Calculated properties

beryllonite (sodium beryllium phosphate) in P21/c / LDA / formation enthalpy -2.77 eV per atom
C14 Laves phase Fe2Ta / HSE06 / formation enthalpy -0.01 eV per atom; vs experiment: formation enthalpy -57.8 kJ/mol
thallium bismuth ditelluride in R-3m / PBEsol / formation enthalpy -0.27 eV per atom
perovskite sodium trifluoromanganate / r²SCAN / formation enthalpy -2.94 eV per atom